DFT results

Task: estimate the PET-OMat-S (machine-learned potential) result for a neutral zinc vacancy (V_{Zn}) in cubic Y4ZnSe3 in Pm-3m (32-atom simulation cell, with respect to the elemental phases).
Answer: defect formation energy 0.92 eV

Q: What does optB88-vdW give for a (10-10)-oriented surface of hexagonal La3NiIn3Ge2 in P-62m (12.9 Å thick layer)?
A: The density of states within about 0.2 eV of the Fermi energy is 0.574 states/eV per atom.

Task: estimate the DFT-r2SCAN result for GaAl3P3As in Amm2.
Answer: unit-cell edge length a 3.904 angstrom, b lattice parameter 7.807 angstrom and c 11.03 angstrom

Q: What does DFT-HSE06 give for a (11-20)-oriented surface of rhombohedral ordered CdS0.6Te0.4 in R3m (8.6 Å thick layer)?
A: The electron affinity is 3.85 eV.

Q: What does rMS-RPBEl give for a (11-20)-oriented surface of rhombohedral ordered AlP0.4Sb0.6 in R3m (8.3 Å thick layer) (remark: doubtful: it includes the strain energy of another functional's geometry)?
A: The surface energy γ is 0.49 J/m2.

Q: What does DFT-r2SCAN give for a (10-10) film of Mg2Ir3Sb (about 8 Å thick (on the ordered crystal's own axes), with Zn for the outermost Mg)?
A: The calculated band gap Eg is 0.00 eV.

Task: estimate the DFT-r2SCAN result for trigonal Ba3HfTiMnO9 in P3m1.
Answer: net magnetic moment μ 0.20 Bohr magnetons per atom

Q: What does PBEsol+DMFT give for a zinc substitutional on aluminum (Zn_{Al}) in orthorhombic Fe2AlB2 in Cmmm (with 20% zinc)?
A: The maximum dynamically screened moment of a d shell in the paramagnetic state is 0.691 μB and the largest unscreened (instantaneous) d-shell local moment is 1.774 μB.

Q: What does DFT-PBEsol give for the (10-10) surface of ZrV2 in P63/mmc (8.9 Å film)?
A: The density of states within about 0.2 eV of the Fermi energy is 1.467 states/eV per atom.

Task: estimate the DFT-r2SCAN result for hexagonal Bi2Si3O9 in P63/m.
Answer: calculated largest eigenvalue gap in the neighborhood of the Fermi level 4.300 eV and calculated occupied-unoccupied gap 4.300 eV

Task: estimate the DFT-PBEsol result for a neutral vanadium vacancy (Vac_{V}) in orthorhombic TiV2Si6 in C222 (36 atoms per supercell).
Answer: density of states within about 0.4 eV of the Fermi energy 0.390 states/eV per atom

Task: estimate the HSE12 result for a (010)-oriented surface of orthorhombic SrHN in Pnma (9.7 Å thick layer).
Answer: electron affinity 1.23 eV